When LuIr3 (space group Pm-3m) is calculated with DFT (PBE), the bulk modulus is 226 GPa.
We ran r2SCANh on double perovskite Ba₂CaO₆Te and found that its theoretical band gap is 5.22 eV.
When CaMn₂Sb₂ (space group P3̄m1) is calculated with r2SCAN linear response, the Curie-Weiss temperature by linear response is -1319 K.
When BNiO₃ (space group Cmcm) is calculated with a test of r2SCAN+U's magnetic order (no splitting calculated), the mean altermagnetic splitting in HSE06 is 0.000 eV.